compound  space group  theory  result
Ca2Ni4AlSn3  P-4m2  r2SCAN meta-GGA  width of the hyperbolic frequency range 0.00 eV; interband ε2 averaged over 800–2500 nm 30
CuNi₂Mg₃  #65  r2SCAN meta-GGA  mean atomic volume 14.2 Å³/atom
PtScSr  #129  r2SCAN meta-GGA  Sr-site Vzz -0.96 ×10²¹ V/m²; Sr quadrupolar asymmetry parameter ηQ 0.00; modulus of the strontium nuclear quadrupole coupling e²Qq/h 7.10 MHz; highest nuclear quadrupole resonance frequency of strontium 1.18 MHz; Sc-site Vzz 2.10 ×10²¹ V/m²; Sc quadrupolar asymmetry parameter ηQ 0.00
Al₈AgY₃  #160  r2SCAN meta-GGA  D(EF) 0.50 per eV per atom